crystal; symmetry; case; theory; result
BaSrHf2O6; I-42m; +2% biaxial strain in the (110) plane, other dimensions held; PBE; "mean distance to the nearest neighbour 2.252 Å; shortest distance from Hf to its first shell of neighbours 2.099 Å; longest distance from Hf to its first shell of neighbours 2.150 Å"
InN; F-43m; under uniaxial strain of +1.5% in the [110] direction; GFN1-xTB (tight binding); lowest optical phonon at the zone centre (negative if imaginary) 420.2 cm⁻¹